Computed values

YInN2 [I41/amd, No. 141] | PBEsol (remark: without LO-TO splitting) | ω_max(Γ): 494 cm^-1
CaIrSn3 [I4mm] | HSE06 | calculated band gap Eg: 0.0 eV
Ca2CdIBr5 [Cm, No. 8], -1.2% uniaxial strain along [010] | HSE06+D3(BJ) | calculated minimum direct band gap: 3.931 eV | strain energy: 0.532 meV/atom | uniaxial normal stress (compression negative): -0.466 GPa
Cs2HfBr5I [I4mm], -1% uniaxial strain along [110] | r2SCAN (remark: without LO-TO splitting) | ω_max(Γ): 196 cm^-1